Calculated properties

Formula & Case & Functional & Ge Bader charge (one atom, 4.2 Å from the defect center) [e] & Ge Bader charge (one atom, 4.4 Å from the defect center) [e] \\
\hline
argutite (GeO$_2$) & Al substitutional on Ge complexed with a Sb substitutional on Ge (AlGe–SbGe), in the q = 0 charge state & DFT-r2SCAN & 2.59 & 2.59 \\